Calculated properties

crystal & symmetry & case & theory & result \\
\hline
LaNiO6Br & P312 & spins parallel & HSE06 hybrid DFT & highest spin moment of any atom 1.678 μB \\
gadolinium yttrium oxide GdYO$_{4}$ & Cm, No. 8 & - & DFT (PBEsol) & average Gd-site bond length (7 nearest neighbors) 2.351 Å \\
intermetallic Mg$_{5}$RhCu & P4/mmm, No. 123 & - & DFT (PBEsol) & density of states within about 0.2 eV of the Fermi energy 0.404 states/eV per atom; isotropic shear modulus μ (Hill approximation) 26.83 GPa; Young's modulus E in the Hill approximation 70.04 GPa; elastic stiffness c11 105.8 GPa; elastic stiffness c12 25.86 GPa; elastic stiffness c13 49.66 GPa \\
C$_{4}$H$_{10}$Cl$_{2}$N$_{10}$Zn & C2/c, No. 15 & - & DFT-LDA & theoretical band gap 4.25 eV \\